Simulation summary

| Compound | Symmetry | Theory | Remark | Calculated direct gap E_g,dir [eV] |
|---|---|---|---|---|
| C2H3CuClN | P2_1/m | HSE06+D3(BJ) | - | 4.163 |
| MgAgAs-type ScAuSn | - | PBEsol | doubtful: the gap is so narrow that the bands may be crossed or inverted | 1.383 |